With r2SCAN+rVV10, we obtain for RbNbO3 (space group I-43m) a formation energy from the elements of -2.76 eV/atom.
With r2SCAN+U+rVV10, we obtain for AgMoCl6 (space group C2) a formation energy from the elements of -0.84 eV/atom.
With r²SCAN, we obtain for KAsTe2 (space group C2/c, No. 15) a formation energy from the elements of -0.51 eV/atom.
With r²SCAN, we obtain for Sc2AuNaO4 (space group P-3m1, No. 164) a formation energy from the elements of -2.77 eV/atom.
Calculations on Fe6Hf2Sc (space group I4_1/amd, No. 141) with r²SCAN yield a formation energy from the elements of -0.23 eV/atom.
Calculations on NiP (space group P2_1/c, No. 14) with GGA-PBE yield a formation energy from the elements of -0.43 eV/atom.
With GGA-PBE, we obtain for BiAgCs2Br6 double perovskite a formation energy from the elements of -1.15 eV/atom.
Calculations on Rh3YC (space group Pm-3m, No. 221) with GGA-PBE yield a formation energy from the elements of -0.50 eV/atom.
With r²SCAN, we obtain for Zr3Ru4SnTe2 (space group P3m1) a formation energy from the elements of -0.68 eV/atom.
Calculations on K2CoC2O6 (space group C2/m, No. 12) with r2SCAN+rVV10 yield a formation energy from the elements of -1.71 eV/atom.
Calculations on TiCu2Na2S4 (space group P4_2/mcm, No. 132) with r2SCAN+rVV10 yield a formation energy from the elements of -1.09 eV/atom.
With r2SCAN+rVV10, we obtain for BiTlGe3Te5 (space group R3m, No. 160) a formation energy from the elements of -0.14 eV/atom.
In experiments on UO3(H2O)2 (phase not stated), the formation enthalpy is -446.2 kcal/mol (298 K). With r2SCAN+rVV10, we obtain for UO2(OH)2·H2O (space group C2/c, No. 15) a formation energy from the elements of -1.92 eV/atom.
With GGA-PBE, we obtain for Ni3Zr (space group Pmmn, No. 59) a formation energy from the elements of -0.44 eV/atom.
With r2SCANh, we obtain for ZnMg3S4 (space group P6_3mc, No. 186) a formation energy from the elements of -1.51 eV/atom.
With r²SCAN, we obtain for Ho3RhAu2Cd3H3 (space group P-62m) a formation energy from the elements of -0.54 eV/atom.
Calculations on ReMnLi2O6 (space group R-3, No. 148) with r²SCAN yield a formation energy from the elements of -2.02 eV/atom.
Calculations on CsLiHgS2 (space group Cmme) with r²SCAN yield a formation energy from the elements of -1.02 eV/atom.
With r2SCAN+rVV10, we obtain for Au2KSb (space group P4/nmm, No. 129) a formation energy from the elements of -0.31 eV/atom.
Calculations on AcNaS2 (space group R-3m, No. 166) with HSEsol yield a formation energy from the elements of -2.01 eV/atom.
Calculations on MoBe2ZnN4 (space group P-42m, No. 111) with r2SCANh yield a formation energy from the elements of -0.65 eV/atom.
With r²SCAN, we obtain for Co2Na3SiO6 (space group C2/m, No. 12) a formation energy from the elements of -1.87 eV/atom.
With GGA-PBE, we obtain for SnLi3 (space group P6_3/mmc, No. 194) a formation energy from the elements of -0.30 eV/atom.
With r²SCAN, we obtain for Ru3NiMg2Sb2 (space group P-4m2, No. 115) a formation energy from the elements of -0.21 eV/atom.